Calculated properties

## zirconium trialuminide (Al₃Zr) (No. 139), isolated 3.66 nm thick (001) slab, D0₂₃ structure, symmetric Al-terminated slab of 25 layers, cut 2.14 Å above the next layer containing both Al and Zr
RPBE on rescaled r²SCAN geometries results
remark: not checked against measurements
excess energy over the bulk crystal (0 K, surplus atoms referred to Al metal): 0.072 eV/atom
excess energy per nominal surface area (0 K, surplus atoms referred to Al metal): 1.21 J/m²

## tantalum disilicide (TaSi₂) (No. 180), isolated 0.22 nm thick (0001) slab, 1 monolayer
DFT-r2SCAN results
remark: not checked against measurements; the relaxation wasn't fully converged; magnetic here, unlike the bulk, perhaps spuriously; the density wasn't fully converged
excess energy over the bulk crystal (0 K): 2.117 eV/atom
excess energy per nominal surface area (0 K): 2.57 J/m²